First-principles data

Compound & System & Functional & Remark & Result \\
\hline
amorphous HfO$_2$ with 6.7 OH groups/nm² & surface Hf atom (bonded to 6 O, and to Cl of the adsorbate; 1.3 Å below the adsorbate-free surface's top heavy atom) beside reacted GeCl4 (split into Cl3Ge (on O) and Cl (on Hf)), coverage 0.84 per nm² & r²SCAN+rVV10 & one small patch, and a learned potential made the glass; other products may be lower & Hf-O bond length (min) 2.01 Å; largest bond length d(Hf–O) 2.34 Å; Hf–Cl(ads) bond length 2.51 Å \\
Ru(0001), with a full layer of H in fcc hollows & Hf atom (in C8H21HfO4; bonded to 4 O, and to 3 Ru of the surface) of reacted Hf(OEt)4 (turned into C8H21HfO4 (with H from the slab, on Ru)), coverage 0.63 per nm² & r²SCAN+rVV10 & other products may be lower & Hf-O bond length (min) 1.91 Å; largest bond length d(Hf–O) 2.33 Å; minimum Hf–Ru bond distance to the substrate 2.96 Å; d$_{max}$(Hf–Ru) to the surface 3.46 Å; height above the topmost non-hydrogen atom of the adsorbate-free surface 2.7 Å \\